When the (100) face of Pd2In [Pnma, No. 62] (11.3 Å thin film) is calculated with DFT-r2SCAN, the mean NN distance is 2.709 angstrom, the distance between the top and bottom atomic planes of the slab is 10.10 angstrom and the smallest interatomic separation is 2.641 angstrom.
We ran OFR2 on a substitutional Ir impurity at the Nb site in A15 Nb3Al [Pm-3n, No. 223] (site fraction 1/24) (remark: doubtful: it includes the strain energy of another functional's geometry) and found that its ΔE_sub is -1.5 eV.
When the (110) face of Ni4ZnAl3 [P4/mmm, No. 123] (10.1 Å thin film) is calculated with DFT-HSE06, the mean density of states in a window of roughly ±0.2 eV centred on E_F is 0.409 states/eV per atom.
We ran DFT-r2SCAN on La2IrNi4Sb3 [P-4m2, No. 115] and found that its length of lattice vector a is 4.338 angstrom and its unit cell dimension c is 10.23 angstrom.
When Mo4Co3 [Cmmm] is calculated with DFT (LDA), the mean density of states in a window of roughly ±0.4 eV centred on E_F is 1.119 states/eV per atom.
When AgInTe2 [I-42d, No. 122] is calculated with DFT-HSE06, the calculated largest gap near E_F is 0.982 eV and the calculated energy separation between the highest filled and lowest empty states is 0.982 eV. In the lab, it shows a band gap of 0.99 eV (300 K, indirect, absorption).
When FeRuAg2O8 [I-4, No. 82] is calculated with DFT-PBEsol, the heat of formation is -0.6 eV per atom.
We ran DFT-PBEsol on a substitutional Mo impurity at the Nb site in Hf2ZrNbN4 [Pmm2, No. 25] (site fraction 1/4) and found that its mean density of states in a window of roughly ±0.4 eV centred on E_F is 0.348 states/eV per atom.
We ran MACE-MPA-0 (machine-learned potential) on Ta3WC4 [C2/m, No. 12] and found that its mean atomic volume is 11 Å^3/atom.
When a neutral vacant Ti site in TiPt2S2Se4 [P-3m1, No. 164] (36-atom cell, chemical potentials of the pure elements) is calculated with r2SCAN+D3(BJ), the defect formation energy is 7.4 eV.
When Pd [Cmcm, No. 63] is calculated with DFT-PBEsol, the calculated band gap E_g is 0.0 eV. In the lab, Pd (phase not stated) shows a band gap of 0 eV (a metal, no gap).
We ran r2SCAN+D3(BJ) on the (101) face of Sr2Cu [I4/mmm, No. 139] (11.0 Å thin film) and found that its electron work function is 2.6 eV.
When Sn substituting for In (site 1 of 4) in In4Al3As6Sb [Cm] (1 in 12) is calculated with DFT-r2SCAN, the length of lattice vector a is 7.355 angstrom, the unit cell dimension b is 4.248 angstrom, the unit cell dimension c is 24.43 angstrom, the avg. dopant–NN distance (4 neighbors) is 2.684 angstrom and the relative variation of the volume per atom is 0.817 %.
When a neutral vacant Sc site (9-fold site) in Sc5Co2As [Fmmm, No. 69] (32-atom cell, chemical potentials of the pure elements) is calculated with DFT-PBEsol, the defect formation energy is 1.8 eV.
When the (10-10) surface of Mg6ZnIn2 [P-62m] (21.0 Å film) is calculated with mBEEF, the electron work function is 4.0 eV.
We ran DFT-r2SCAN on K2LiP [Cmcm, No. 63] and found that its calculated band gap E_g is 1.1 eV.
When the (001) face of Mg6Pt5Ag [P2/m, No. 10] (13.7 Å thin film) is calculated with DFT-PBEsol, the calculated band gap E_g is 0.0 eV.
We ran MS1 on the (100) face of VOF [Pnma, No. 62] (10.5 Å thin film) and found that its ionization energy is 4.9 eV.
When Mn2Co3Ge [P-3m1] is calculated with PBEsol+DMFT, the calculated band gap E_g is 0.0 eV.
When a (0001)-oriented film of Li2NiO2 (t ≈ 10 Å, outermost Li atoms replaced with Ag) is calculated with DFT-HSE06, the electron work function is 4.3 eV.
When the (100) face of NiAuSn2 [Pmmn, No. 59] (5.8 Å thin film) is calculated with DFT-PBEsol (remark: doubtful), the mean density of states in a window of roughly ±0.2 eV centred on E_F is 0.595 states/eV per atom.
When a neutral Zr-on-Sn antisite (site 1 of 2) in HfZrSn2O8 [Pm] (24-atom cell, from the pure elements) is calculated with DFT-PBEsol, the defect formation energy is -5.7 eV.
We ran GAM on the (10-10) surface of Sc3RuPt2 [P-3m1] (7.9 Å film) (remark: doubtful: it includes the strain energy of another functional's geometry) and found that its E_surf is 1.7 J m⁻².
When Ta substituting for Ti in Hf2Nb2TiC5 [R3m] (1 in 4) is calculated with rMS-RPBEl, the mean density of states in a window of roughly ±0.4 eV centred on E_F is 0.278 states/eV per atom.
We ran DFT (LDA) on the (010) face of BaPtAuBi2 [P2_1/m, No. 11] (9.8 Å thin film) and found that its mean density of states in a window of roughly ±0.2 eV centred on E_F is 0.420 states/eV per atom.
When a substitutional Ga impurity at the Al site (site 5 of 5) in CoPtNi3Al5 [P4mm, No. 99] (site fraction 1/20) is calculated with DFT-PBEsol, the mean density of states in a window of roughly ±0.4 eV centred on E_F is 0.468 states/eV per atom.
We ran DFT-r2SCAN on a neutral Ir-on-Te antisite in La6IrTe2 [P31m, No. 157] (27 atoms/cell) and found that its mean density of states in a window of roughly ±0.4 eV centred on E_F is 1.051 states/eV per atom.
We ran DFT-r2SCAN on the (11-20) face of Mg2Pd4AuBi [R-3m, No. 166] (11.3 Å thin film) and found that its E_surf is 0.9 J m⁻².
When the (10-10) face of RhAl2 [P-62m, No. 189] (12.3 Å thin film) is calculated with DFT-HSE06, the mean density of states in a window of roughly ±0.2 eV centred on E_F is 0.340 states/eV per atom.
We ran DFT-PBEsol on the (11-20) face of A-Gd2O3 (7.4 Å thin film) and found that its E_surf is 1.3 J m⁻².
We ran DFT-HSE06 on a neutral vacant Sb site in InGa2AlSb4 [I-42m, No. 121] (32 atoms/cell) and found that its calculated energy separation between the highest filled and lowest empty states is 0.000 eV.
When a (110)-oriented film of ordered W0.5Mo0.5Ge2 (t ≈ 9 Å, outermost Mo atoms replaced with Ti) is calculated with DFT-r2SCAN, the electron work function is 4.0 eV.